Calculations on C on O's site next to Y on Zr's site in HfZrO4 [Pc] (polar orthorhombic phase, Hf and Zr in alternate (001) planes, charge 0, spin 1/2, on the O site with 2 Hf and 1 Zr at a mean 2.11 Å, about C1 symmetry, nucleus: O with 1 Zr at 2.00 Å, 1 Hf at 2.05 Å and 1 Y at 2.28 Å, 2.81 Å from the atom with the most spin) with DD-PBE0 on HSE06 geometries (remark: this charge is never the stable one) yield a ¹⁷O A_iso of -6.39 MHz, an anisotropic part b of the ¹⁷O hyperfine interaction (A∥ = a_iso + 2b) of -2.53 MHz, a ¹⁷O quadrupole coupling constant of -1.16 MHz and a site spin magnetisation (Voronoi-cell integration) of 0.019 electrons. Calculations on the band of the wag of H bonded to Mo and Si (one mode per cell) at the reacting site after the step SiH3* → SiH2* + H* (earlier: SiH4 dissociates at its bond to H) on bare Mo(110) surface (supercell cross-section 1.1 nm²) with rev-vdW-DF2 (remark: such values missed their lab check in r2SCAN+rVV10; the product may have lower forms) yield a harmonic vibrational wavenumber ν̃ of 293 1/cm. Calculations on a C atom (bonded to H and 2 O, and to N of the surface) of intact adsorbed HCOOH on bare GaN(10-10) (coverage 1.01 per nm²) with PBEsol ΔSCF on r2SCAN+rVV10 geometries (remark: its lab check passed, but had no case like this; at best metastable, as a reacted form is lower) yield a C 1s binding energy (referenced to the vacuum level of the adsorbate-free surface, calibrated to one measured line) of 292.58 eV. Calculations on Hf(CH3O)(MeCp)2 adsorbed on Si-terminated HfSi(210) (axes b < c < a) with rev-vdW-DF2 yield a shortest Hf–Si bond length between adsorbate and surface of 2.69 Å, a shortest bond from adsorbate Hf to surface Hf of 3.42 Å, a shortest O–Hf bond length between adsorbate and surface of 2.15 Å, a longest intra-adsorbate Hf-C bond length of 2.57 Å, a longest C-C bond length in the adsorbate of 1.50 Å and an adsorbate Hf–O bond length of 2.11 Å.